Simulation summary

Formula; System; Method; Remark; Result
fluorinated monoclinic ZrO2(-111), with 18.0 F per nm²; etch step HBr(g) → Br (on 1 Zr) + H (on 1 O) (HBr splitting its H-Br bond, starting over Zr and O), 1.33 nm² slab model; r2SCAN+rVV10; the surface is metastable, as it has a lower form; bromine–hydrogen separation in the transition state for the bond that breaks 1.90 Å
bare Ag(111); etch step HBr(g) → Br (on 3 Ag) + H (on 3 Ag) (HBr breaking its H-Br bond), 1.15 nm² cell; r2SCAN+rVV10; -; "interatomic Br-H distance in the activated complex (bond cleaved by the reaction) 1.76 Å; lower bound on the magnitude of the transition-state imaginary frequency 690 1/cm"